Relaxed structures from a DFT study of a single Al adatom at a B step (with a triangular microfacet), with W in every second site of its edge, of Al(111)

They can include metastable forms and reference structures, such as a clean host or a free molecule. Learned potentials proposed many of the starting structures, and made any amorphous part.

A clean slab (Al94W2), relaxed in r2SCAN+rVV10 with the first 48 atoms held:
96
Lattice="11.284 0 0 0 13.2317 0 0 0 25.3" pbc="T T F"
Al 0 4.811 2
Al 2.821 4.811 2
Al 5.642 4.811 2
Al 8.463 4.811 2
Al 1.411 7.217 2.425
Al 4.231 7.217 2.425
Al 7.053 7.217 2.425
Al 9.874 7.217 2.425
Al 0 9.623 2.851
Al 2.821 9.623 2.851
Al 5.642 9.623 2.851
Al 8.463 9.623 2.851
Al 1.411 12.029 3.276
Al 4.231 12.029 3.276
Al 7.053 12.029 3.276
Al 9.874 12.029 3.276
Al 0 1.203 3.701
Al 2.821 1.203 3.701
Al 5.642 1.203 3.701
Al 8.463 1.203 3.701
Al 1.411 3.609 4.126
Al 4.231 3.609 4.126
Al 7.053 3.609 4.126
Al 9.874 3.609 4.126
Al 0 6.014 4.552
Al 2.821 6.014 4.552
Al 5.642 6.014 4.552
Al 8.463 6.014 4.552
Al 1.411 8.42 4.977
Al 4.231 8.42 4.977
Al 7.053 8.42 4.977
Al 9.874 8.42 4.977
Al 0 10.826 5.402
Al 2.821 10.826 5.402
Al 5.642 10.826 5.402
Al 8.463 10.826 5.402
Al 1.411 0 5.828
Al 4.231 0 5.828
Al 7.053 0 5.828
Al 9.874 0 5.828
Al 0 2.406 6.253
Al 2.821 2.406 6.253
Al 5.642 2.406 6.253
Al 8.463 2.406 6.253
Al 1.411 4.811 6.678
Al 4.231 4.811 6.678
Al 7.053 4.811 6.678
Al 9.874 4.811 6.678
Al 0.008 7.226 7.126
Al 2.813 7.226 7.126
Al 5.65 7.226 7.126
Al 8.455 7.226 7.126
Al 1.411 9.612 7.581
Al 4.231 9.629 7.591
Al 7.053 9.612 7.581
Al 9.874 9.629 7.591
Al 2.822 12.057 7.939
Al 5.641 12.057 7.939
Al 8.464 12.057 7.939
Al 11.283 12.057 7.939
Al 4.231 1.241 8.366
Al 9.874 1.241 8.366
Al 1.411 1.25 8.392
Al 7.053 1.25 8.392
Al 0.008 3.639 8.788
Al 2.813 3.639 8.788
Al 5.65 3.639 8.788
Al 8.455 3.639 8.788
Al 4.231 6.012 9.196
Al 9.874 6.012 9.196
Al 1.411 6.05 9.251
Al 7.053 6.05 9.251
Al 2.829 8.48 9.853
Al 5.634 8.48 9.853
Al 8.471 8.48 9.853
Al 11.276 8.48 9.853
Al 1.411 10.883 10.095
Al 4.231 10.902 10.119
Al 7.053 10.883 10.095
Al 9.874 10.902 10.119
Al 0.014 0.048 10.515
Al 2.807 0.048 10.515
Al 5.656 0.048 10.515
Al 8.449 0.048 10.515
Al 4.231 2.401 10.921
Al 9.874 2.401 10.921
Al 1.411 2.458 10.986
Al 7.053 2.458 10.986
Al 2.835 4.802 11.366
Al 5.628 4.802 11.366
Al 8.477 4.802 11.366
Al 11.27 4.802 11.366
W 4.231 7.005 11.51
W 9.874 7.005 11.51
Al 1.411 7.158 11.895
Al 7.053 7.158 11.895

A clean slab (Al94W2), relaxed in PBEsol with the first 48 atoms held:
96
Lattice="11.3542 0 0 0 13.314 0 0 0 25.4574" pbc="T T F"
Al 0 4.841 2.012
Al 2.839 4.841 2.012
Al 5.677 4.841 2.012
Al 8.516 4.841 2.012
Al 1.419 7.262 2.44
Al 4.258 7.262 2.44
Al 7.096 7.262 2.44
Al 9.935 7.262 2.44
Al 0 9.683 2.868
Al 2.839 9.683 2.868
Al 5.677 9.683 2.868
Al 8.516 9.683 2.868
Al 1.419 12.104 3.296
Al 4.258 12.104 3.296
Al 7.096 12.104 3.296
Al 9.935 12.104 3.296
Al 0 1.21 3.724
Al 2.839 1.21 3.724
Al 5.677 1.21 3.724
Al 8.516 1.21 3.724
Al 1.419 3.631 4.152
Al 4.258 3.631 4.152
Al 7.096 3.631 4.152
Al 9.935 3.631 4.152
Al 0 6.052 4.58
Al 2.839 6.052 4.58
Al 5.677 6.052 4.58
Al 8.516 6.052 4.58
Al 1.419 8.473 5.008
Al 4.258 8.473 5.008
Al 7.096 8.473 5.008
Al 9.935 8.473 5.008
Al 0 10.893 5.436
Al 2.839 10.893 5.436
Al 5.677 10.893 5.436
Al 8.516 10.893 5.436
Al 1.419 0 5.864
Al 4.258 0 5.864
Al 7.096 0 5.864
Al 9.935 0 5.864
Al 0 2.421 6.292
Al 2.839 2.421 6.292
Al 5.677 2.421 6.292
Al 8.516 2.421 6.292
Al 1.419 4.841 6.72
Al 4.258 4.841 6.72
Al 7.096 4.841 6.72
Al 9.935 4.841 6.72
Al 0.007 7.281 7.16
Al 2.831 7.281 7.16
Al 5.684 7.281 7.16
Al 8.508 7.281 7.16
Al 1.419 9.67 7.635
Al 4.258 9.691 7.642
Al 7.096 9.67 7.635
Al 9.935 9.691 7.642
Al 2.84 12.137 7.982
Al 5.676 12.137 7.982
Al 8.517 12.137 7.982
Al 11.353 12.137 7.982
Al 1.419 1.268 8.441
Al 4.258 1.258 8.415
Al 7.096 1.268 8.441
Al 9.935 1.258 8.415
Al 0.009 3.671 8.836
Al 2.83 3.671 8.836
Al 5.686 3.671 8.836
Al 8.507 3.671 8.836
Al 4.258 6.06 9.23
Al 9.935 6.06 9.23
Al 1.419 6.103 9.287
Al 7.096 6.103 9.287
Al 2.849 8.559 9.93
Al 5.667 8.559 9.93
Al 8.526 8.559 9.93
Al 11.344 8.559 9.93
Al 1.419 10.968 10.16
Al 4.258 10.992 10.172
Al 7.096 10.968 10.16
Al 9.935 10.992 10.172
Al 0.016 0.072 10.574
Al 2.822 0.072 10.574
Al 5.693 0.072 10.574
Al 8.499 0.072 10.574
Al 4.258 2.437 10.982
Al 9.935 2.437 10.982
Al 1.419 2.495 11.05
Al 7.096 2.495 11.05
Al 2.855 4.847 11.423
Al 5.661 4.847 11.423
Al 8.532 4.847 11.423
Al 11.338 4.847 11.423
W 4.258 7.044 11.54
W 9.935 7.044 11.54
Al 1.419 7.205 11.941
Al 7.096 7.205 11.941

A clean slab (Al94W2), relaxed in RPBE with the first 48 atoms held:
96
Lattice="11.4993 0 0 0 13.4841 0 0 0 25.7827" pbc="T T F"
Al 0 4.903 2.038
Al 2.875 4.903 2.038
Al 5.75 4.903 2.038
Al 8.625 4.903 2.038
Al 1.437 7.355 2.472
Al 4.312 7.355 2.472
Al 7.187 7.355 2.472
Al 10.062 7.355 2.472
Al 0 9.807 2.905
Al 2.875 9.807 2.905
Al 5.75 9.807 2.905
Al 8.625 9.807 2.905
Al 1.437 12.258 3.338
Al 4.312 12.258 3.338
Al 7.187 12.258 3.338
Al 10.062 12.258 3.338
Al 0 1.226 3.772
Al 2.875 1.226 3.772
Al 5.75 1.226 3.772
Al 8.625 1.226 3.772
Al 1.437 3.677 4.205
Al 4.312 3.677 4.205
Al 7.187 3.677 4.205
Al 10.062 3.677 4.205
Al 0 6.129 4.638
Al 2.875 6.129 4.638
Al 5.75 6.129 4.638
Al 8.625 6.129 4.638
Al 1.437 8.581 5.072
Al 4.312 8.581 5.072
Al 7.187 8.581 5.072
Al 10.062 8.581 5.072
Al 0 11.033 5.505
Al 2.875 11.033 5.505
Al 5.75 11.033 5.505
Al 8.625 11.033 5.505
Al 1.437 0 5.939
Al 4.312 0 5.939
Al 7.187 0 5.939
Al 10.062 0 5.939
Al 0 2.452 6.372
Al 2.875 2.452 6.372
Al 5.75 2.452 6.372
Al 8.625 2.452 6.372
Al 1.437 4.903 6.806
Al 4.312 4.903 6.806
Al 7.187 4.903 6.806
Al 10.062 4.903 6.806
Al 0.006 7.374 7.253
Al 2.869 7.374 7.253
Al 5.755 7.374 7.253
Al 8.619 7.374 7.253
Al 1.437 9.788 7.731
Al 4.312 9.809 7.74
Al 7.187 9.788 7.731
Al 10.062 9.809 7.74
Al 2.876 12.296 8.073
Al 5.748 12.296 8.073
Al 8.626 12.296 8.073
Al 11.498 12.296 8.073
Al 1.437 1.293 8.546
Al 4.312 1.283 8.519
Al 7.187 1.293 8.546
Al 10.062 1.283 8.519
Al 0.008 3.726 8.945
Al 2.866 3.726 8.945
Al 5.758 3.726 8.945
Al 8.616 3.726 8.945
Al 4.312 6.148 9.354
Al 10.062 6.148 9.354
Al 1.437 6.188 9.399
Al 7.187 6.188 9.399
Al 2.885 8.679 10.082
Al 5.74 8.679 10.082
Al 8.634 8.679 10.082
Al 11.489 8.679 10.082
Al 1.437 11.117 10.273
Al 4.312 11.147 10.279
Al 7.187 11.117 10.273
Al 10.062 11.147 10.279
Al 0.018 0.081 10.701
Al 2.857 0.081 10.701
Al 5.768 0.081 10.701
Al 8.607 0.081 10.701
Al 4.312 2.47 11.119
Al 10.062 2.47 11.119
Al 1.437 2.529 11.192
Al 7.187 2.529 11.192
Al 2.89 4.904 11.56
Al 5.734 4.904 11.56
Al 8.64 4.904 11.56
Al 11.484 4.904 11.56
W 4.312 7.127 11.702
W 10.062 7.127 11.702
Al 1.437 7.281 12.105
Al 7.187 7.281 12.105
